Computed values

## trigonal calcium magnesium gold phosphide (Ca3Mg2Au2P4) [P-3m1]
r2SCAN meta-GGA results
real relative permittivity (n² − k²) at 633 nm: 13
Im(ε) at 633 nm: 2.9

## tetragonal yttrium rhodium gallium boride (Y2Rh5GaB2) [P4/mbm]
r2SCAN meta-GGA results
real relative permittivity (n² − k²) at 633 nm: 5.0
Im(ε) at 633 nm: 19

## tetragonal V2FeCo intermetallic [P4/mmm]
r2SCAN meta-GGA results
real relative permittivity (n² − k²) at 633 nm: 8.2
Im(ε) at 633 nm: 26

## orthorhombic Ta2PtCu intermetallic [Pmm2]
r2SCAN meta-GGA results
real relative permittivity (n² − k²) at 633 nm: 8.3
Im(ε) at 633 nm: 22

## monoclinic Ta4Nb3W2 intermetallic [C2/m]
r2SCAN meta-GGA results
real relative permittivity (n² − k²) at 633 nm: -0.23
Im(ε) at 633 nm: 18

## Sc2AgAu2 [P4/mbm]
r2SCAN meta-GGA results
real relative permittivity (n² − k²) at 633 nm: -4.6
Im(ε) at 633 nm: 12

## orthorhombic Ir6Zn5Sn intermetallic [Immm]
r2SCAN meta-GGA results
real relative permittivity (n² − k²) at 633 nm: 1.8
Im(ε) at 633 nm: 12

## hexagonal AuZn15 intermetallic [P-6m2]
r2SCAN meta-GGA results
real relative permittivity (n² − k²) at 633 nm: -23
Im(ε) at 633 nm: 48

## Ca3Pd4P4 [Pmmm]
r2SCAN meta-GGA results
real relative permittivity (n² − k²) at 633 nm: -0.42
Im(ε) at 633 nm: 9.4

## tetragonal Co3Ru intermetallic [I4/mmm]
r2SCAN meta-GGA results
real relative permittivity (n² − k²) at 633 nm: -4.0
Im(ε) at 633 nm: 31

## Ca2Al5 [C2/m]
r2SCAN meta-GGA results
real relative permittivity (n² − k²) at 633 nm: -2.9
Im(ε) at 633 nm: 30

## hexagonal Ti4InC2As [P-6m2]
r2SCAN meta-GGA results
real relative permittivity (n² − k²) at 633 nm: 5.9
Im(ε) at 633 nm: 20

## Ni3B [Cmcm]
r2SCAN meta-GGA results
real relative permittivity (n² − k²) at 633 nm: -8.5
Im(ε) at 633 nm: 14

## tetragonal TiAgAu2 intermetallic [P4/mmm]
r2SCAN meta-GGA results
real relative permittivity (n² − k²) at 633 nm: -7.5
Im(ε) at 633 nm: 14

## cubic strontium hafnium tantalum oxide (Sr2HfTaO6) [Fm-3m]
r2SCAN meta-GGA results
real relative permittivity (n² − k²) at 633 nm: 0.13
Im(ε) at 633 nm: 0.98

## D019 Fe3Ga [P63/mmc]
r2SCAN meta-GGA results
real relative permittivity (n² − k²) at 633 nm: -3.4
Im(ε) at 633 nm: 24

## tetragonal CuAu2Zn intermetallic [P4/mmm]
r2SCAN meta-GGA results
real relative permittivity (n² − k²) at 633 nm: -15
Im(ε) at 633 nm: 2.9

## PdGeTe4 [P2/m]
r2SCAN+rVV10 results
real relative permittivity (n² − k²) at 633 nm: -29
Im(ε) at 633 nm: 21

## orthorhombic zirconium niobium carbide (ZrNb3C4) [Cmmm]
r2SCAN meta-GGA results
real relative permittivity (n² − k²) at 633 nm: -0.25
Im(ε) at 633 nm: 9.6

## tetragonal calcium palladium hydride (Ca2PdH6) [I4/mmm]
r2SCAN meta-GGA results
real relative permittivity (n² − k²) at 633 nm: -1.3
Im(ε) at 633 nm: 0.89

## Ta4Ni2N [Fd-3m]
r2SCAN meta-GGA results
real relative permittivity (n² − k²) at 633 nm: 7.0
Im(ε) at 633 nm: 24

## orthorhombic Fe2NiIr intermetallic [Pmmm]
r2SCAN meta-GGA results
real relative permittivity (n² − k²) at 633 nm: 3.4
Im(ε) at 633 nm: 47

## orthorhombic La2AlSn2 intermetallic [Immm]
r2SCAN meta-GGA results
real relative permittivity (n² − k²) at 633 nm: 3.3
Im(ε) at 633 nm: 21

## rhombohedral Ba2Zn15Al2 intermetallic [R-3m]
r2SCAN meta-GGA results
real relative permittivity (n² − k²) at 633 nm: -19
Im(ε) at 633 nm: 44